Formula & Case & Method & Remark & E$_{t}$ − E$_{v}$ (+1/0), GaN [eV] & E$_{t}$ − E$_{v}$ (-1/-2), GaN [eV] \\
\hline
a Si dangling bond (backed by three N) with P in place of the Si near the interface of Si3N4 on the polar faces of GaN & 5.1 Å into the amorphous Si3N4 from interface 2, the N face, (000-1), of GaN against Si3N4 & r²SCAN & one site in one model; one charge is only metastable; the glass itself may hold the carrier; the same calculation in HSE06 missed its lab check & 0.46 & 2.96 \\